Computed values

* ferroelectric LiNbO3 [R3c, no. 161], manganese incorporated on the niobium sublattice: DD-RSH-CAM (remark: this charge state isn't settled) d_min(Mn–O), q = -4 2.07 Å, off-centre displacement of the Mn atom at charge -4 0.05 Å